Computed values

PET-MAD (a learned potential) gives a Σ13(320) grain boundary in Mo, second form a boundary energy of 1.95 J/m² and an excess volume of 0.184 Å. LDA (VASP, on a learned potential's structure) predicts that the Cu Σ13(510) GB (configuration 2) has a boundary energy of 1.19 J/m². PET-MAD (a learned potential, grain ang: 19, relaxed ang: 14) gives the second configuration of the (11-24) grain boundary in ruthenium a boundary energy of 1.78 J/m² and an excess volume of 0.232 Å.